{"formula": "HfTaSe2Te2", "sg": "Cm", "case": "nanosheet, layer number N = 1", "xc": "rVV10", "formation energy [eV/atom]": -0.60}
{"formula": "Hf6Si2P", "sg": "P-62m", "xc": "r²SCAN+SOC", "remark": "doubtful: it includes the strain energy of another functional's geometry", "formation energy [eV/atom]": -0.85}
{"formula": "Ta2CrS6", "sg": "C2/m", "xc": "PBEsol", "remark": "doubtful: it includes the strain energy of another functional's geometry", "formation energy [eV/atom]": -1.05}
{"formula": "PtPd4Bi", "sg": "C2/m", "xc": "PBEsol", "formation energy [eV/atom]": -0.17}
{"formula": "Sn2Se3", "sg": "R-3m", "xc": "r2SCAN", "remark": "doubtful: it includes the strain energy of another functional's geometry", "formation energy [eV/atom]": -0.40}
{"formula": "ordered GeS1.5Te0.5", "case": "nanosheet", "xc": "r2SCAN", "formation energy [eV/atom]": -0.13}
{"formula": "Al2B3As3Sb2", "sg": "Imm2", "xc": "r2SCAN", "formation energy [eV/atom]": 0.10}
{"formula": "KTl", "sg": "P63/mmc", "expt.": "KTl (Cmce): formation enthalpy -13.5 kcal/mol, or -0.293 eV/atom (298 K)", "xc": "PBEsol", "formation energy [eV/atom]": -0.08}
{"formula": "TaNbTe8", "sg": "P422", "xc": "optB86b-vdW", "formation energy [eV/atom]": -0.28}
{"formula": "Zr2FePd", "sg": "P4/mmm", "xc": "PET-OMat-S (machine-learned potential)", "remark": "doubtful: it relaxed to a cell whose proportions differ from the given one's by over 8%", "formation energy [eV/atom]": -0.41}
{"formula": "FeNi2", "sg": "Cmcm", "xc": "MACE-MPA-0 (machine-learned potential)", "formation energy [eV/atom]": -0.06}
{"formula": "LaY3Si4", "sg": "Cm", "xc": "PBEsol", "formation energy [eV/atom]": -0.85}
{"formula": "VCr2Pt8", "sg": "Immm", "xc": "LDA", "remark": "doubtful: it includes the strain energy of another functional's geometry", "formation energy [eV/atom]": -0.16}
{"formula": "Ti4CrGe3", "sg": "I4/mcm", "xc": "PBEsol", "formation energy [eV/atom]": -0.66}
{"formula": "CuAgMnSiS4", "sg": "I-4", "xc": "WC", "remark": "doubtful: it includes the strain energy of another functional's geometry", "formation energy [eV/atom]": -0.43}
{"formula": "Ti5Mn4Co", "sg": "P4/mmm", "xc": "SevenNet-l3i5 (machine-learned potential)", "formation energy [eV/atom]": -0.42}
{"formula": "Zr2AgAl", "sg": "I4/mmm", "xc": "r2SCAN", "formation energy [eV/atom]": -0.25}
{"formula": "In4GaAs3Sb2", "sg": "R3m", "xc": "r2SCAN", "formation energy [eV/atom]": -0.28}
{"formula": "Bi2LaAlO6", "sg": "R3", "xc": "MACE-MPA-0 (machine-learned potential)", "formation energy [eV/atom]": -2.26}
{"formula": "V5InC2", "sg": "Immm", "xc": "MACE-MPA-0 (machine-learned potential)", "formation energy [eV/atom]": -0.28}
{"formula": "Sb2As2Te3", "sg": "Pm", "xc": "PET-OMAD-S (machine-learned potential)", "remark": "doubtful: it includes the strain energy of another functional's geometry", "formation energy [eV/atom]": -0.03}
{"formula": "PbO2", "sg": "C2/m", "expt.": "PbO2 (P42/mnm): formation enthalpy -66.3 kcal/mol (298 K)", "xc": "PBEsol", "formation energy [eV/atom]": -0.85}
{"formula": "Mg3Y3Zn2Al", "sg": "P-62m", "xc": "PBEsol", "formation energy [eV/atom]": -0.27}
{"formula": "Hf6CoPd2", "sg": "Amm2", "xc": "BEEF-vdW", "remark": "doubtful: it includes the strain energy of another functional's geometry", "formation energy [eV/atom]": -0.33}